First-principles data

Compound & Space group & Functional & Static index of refraction (electronic only) & Electronic part of the relative permittivity (ε$_{el}$) & 589 nm refractive index & Long-wavelength birefringence & Double refraction for 589 nm light & Direct-transition absorption onset at α = 1 × 10⁴ cm⁻¹ [eV] \\
\hline
BiGaTe & Cm & r²SCAN+rVV10 shifted to the HSE06 gap & 3.22 & 10.4 & 4.00 & 0.239 & 0.480 & 1.64 \\
monoclinic ZnSn$_{2}$Se$_{4}$ & C2, #5 & r²SCAN+rVV10 shifted to the HSE06 gap & 3.36 & 11.3 & 2.42 & 1.356 & 1.690 & 1.26 \\